[r2SCAN+rVV10//rev-vdW-DF2] the reaction Al(CH3)3* → Al(CH3)2* + CH3* on Al-terminated Al3Ta(110) precovered with 3.6 N(CH3)2 per nm², 1.4 nm² cell (remark: the same calculation in rev-vdW-DF2 missed its lab check on clean surfaces' barriers; the saddle has no imaginary mode on a rigid slab; the layer rearranges into a higher form than its reference, and a lower one may exist; the barrier may be too low, as DFT didn't follow the whole path; the saddle is mainly another motion than the bond's breaking): transition-state energy referenced to the vapor-phase reactant = 0.19 eV
[rev-vdW-DF2] splitting of surface-bound Si3H8 into adsorbed SiH3SiHSiH3 and one hydrogen adatom on the silicon-terminated (10-12) face of TaSi2 precovered with 7.9 bromine atoms per square nanometer, 1.53 nm² surface supercell (remark: this method missed its lab check on clean surfaces' barriers; the layer has a lower arrangement that the search missed; the surface itself rearranges; the layer rearranges into a higher form than its reference, and a lower one may exist; may include a further rebuilding of the surface; only an estimate, as no saddle converged): transition-state energy referenced to the vapor-phase reactant = 1.41 eV
[rev-vdW-DF2] reaction Mo(N(CH3)2)4* → Mo(CH3NCH2)(N(CH3)2)3* + H* on Mo(110) precovered with 9.1 CO per nm², 1.75 nm² surface supercell (remark: this method missed its lab check on clean surfaces' barriers; any barrier to entering the layer is left out): transition-state energy referenced to the vapor-phase reactant = -2.51 eV
[RPBE//rev-vdW-DF2] Rh(CH2CHCH2)(CO)2* → Rh(CH2CCH2)(CO)2* + H* step on RhSi(011) with Si termination, MnP prototype, axes b < a < c, and 20.2 Rh per nm² preadsorbed, 1.58 nm² surface supercell (remark: the surface itself rearranges): transition-state energy referenced to the vapor-phase reactant = -1.61 eV, E_TS(covered) − E_TS(clean), both relative to the gas phase = -2.29 eV
[r2SCAN+rVV10//rev-vdW-DF2] reaction Cu(P(CH3)3)(acac)* → Cu(P(CH3)3)* + acac* on Al-terminated θ-CuAl2(001) precovered with 21.9 Cu per nm², 1.83 nm² cell, acac: acetylacetonate (remark: the same calculation in rev-vdW-DF2 missed its lab check on clean surfaces' barriers; the saddle has no imaginary mode on a rigid slab; the surface itself rearranges; counts from the reactant's rearranged layer; the layer is metastable): transition-state energy referenced to the vapor-phase reactant = -3.25 eV
[optB88-vdW//rev-vdW-DF2] the reaction Si2Cl6* → SiCl2SiCl3* + Cl* on Ni-terminated δ-Ni2Si(100) (axes b < a < c) precovered with 1.9 PF3 per nm², 1.05 nm² cell (remark: the same calculation in rev-vdW-DF2 missed its lab check on clean surfaces' barriers; any barrier to entering the layer is left out): transition-state energy referenced to the vapor-phase reactant = -0.92 eV
[optB88-vdW//rev-vdW-DF2] surface reaction CH3CH2I* → CH3CHI* + H* on the (111) face of iridium at an initial methylcyclopentadienyl (MeCp) coverage of 1.9 nm⁻², 1.61 nm² surface supercell (remark: the same calculation in rev-vdW-DF2 missed its lab check on clean surfaces' barriers; the barrier may be too high, as the path starts above the reactants' lowest state; any barrier to entering the layer is left out): transition-state energy referenced to the vapor-phase reactant = 0.10 eV
[rev-vdW-DF2] reaction Al(CH3)2Cl* → Al(CH3)Cl* + CH3* on Al-terminated γ-TiAl(110) precovered with 6.6 I per nm², 1.37 nm² surface supercell (remark: this method missed its lab check on clean surfaces' barriers; the saddle has no imaginary mode on a rigid slab; the surface itself rearranges; the layer rearranges into a higher form than its reference, and a lower one may exist; may include a further rebuilding of the surface): transition-state energy referenced to the vapor-phase reactant = 1.11 eV
[r2SCAN+rVV10//rev-vdW-DF2] reaction Ni(tmeda)Cl2* → NiCl2* + tmeda* on Al/Ni-terminated NiAl(110) precovered with 5.5 C2H5 per nm², 1.64 nm² cell, tmeda: tetramethylethylenediamine (remark: the same calculation in rev-vdW-DF2 missed its lab check on clean surfaces' barriers; the layer has a lower arrangement that the search missed; the search may have missed a lower arrangement of the layer; any barrier to entering the layer is left out; DFT didn't follow the whole path; may be bound too weakly, as this method favours another spin): transition-state energy referenced to the vapor-phase reactant = 0.02 eV
[r2SCAN+rVV10//rev-vdW-DF2] AlI3* → AlI2* + I* on an Al3Sc(111) slab (Al/Sc-terminated) with a preadsorbed Cp coverage of 3.0 nm⁻², 2.03 nm² surface supercell (remark: the same calculation in rev-vdW-DF2 missed its lab check on clean surfaces' barriers; may include a further rebuilding of the surface; any barrier to entering the layer is left out): transition-state energy referenced to the vapor-phase reactant = -0.59 eV
[rev-vdW-DF2] SiH4* dissociation into SiH3* and H* on the Si-terminated (112) surface of tetragonal WSi2 with 18.5 preadsorbed W atoms per nm², 1.24 nm² surface supercell (remark: this method missed its lab check on clean surfaces' barriers; the surface itself rearranges; the layer rearranges into a higher form than its reference, and a lower one may exist; the layer is metastable; only an estimate, as no saddle converged): transition-state energy referenced to the vapor-phase reactant = -2.36 eV
[optB88-vdW//rev-vdW-DF2] elementary step *Si3H8 → *SiH3SiH2SiH2 + *H on Si-terminated C54-TiSi2(111) in the presence of 10.3 preadsorbed CH3 per nm², 1.36 nm² surface supercell (remark: the same calculation in rev-vdW-DF2 missed its lab check on clean surfaces' barriers; the layer has a lower arrangement that the search missed; the surface itself rearranges; the layer rearranges into a lower form than its reference; may include a further rebuilding of the surface; the barrier may be too low, as DFT didn't follow the whole path): transition-state energy referenced to the vapor-phase reactant = 1.26 eV
[rev-vdW-DF2] (CH3)2NNH2* dissociation to N(CH3)2* + NH2* on Rh(111) with 1.9 acac/nm² preadsorbed, 1.57 nm² cell, acac: acetylacetonate (remark: this method missed its lab check on clean surfaces' barriers; any barrier to entering the layer is left out): transition-state energy referenced to the vapor-phase reactant = -1.17 eV
[RPBE//rev-vdW-DF2] CH3CH(CH3)OH* → CH3C(CH3)OH* + H* on Ru(0001) with 0.6 p-cymene molecules per nm² preadsorbed, 1.59 nm² cell, cymene: p-cymene (remark: any barrier to entering the layer is left out): transition-state energy referenced to the vapor-phase reactant = 1.29 eV
[rev-vdW-DF2] the reaction SiH2Cl2* → SiH2Cl* + Cl* on Si-terminated CoSi2(111) precovered with 9.0 Cl per nm², 1.12 nm² cell (remark: this method missed its lab check on clean surfaces' barriers; the barrier may be too high, as the path starts above the reactants' lowest state; may include a further rebuilding of the surface): transition-state energy referenced to the vapor-phase reactant = 3.06 eV
[r2SCAN+rVV10//rev-vdW-DF2] SiH3Cl* → SiH3* + Cl* step on CsCl-type RuSi(110) with Ru/Si termination and a CO precoverage of 6.2 nm⁻², 0.97 nm² surface supercell (remark: the same calculation in rev-vdW-DF2 missed its lab check on clean surfaces' barriers): transition-state energy referenced to the vapor-phase reactant = -0.36 eV, E_TS(covered) − E_TS(clean), both relative to the gas phase = 0.67 eV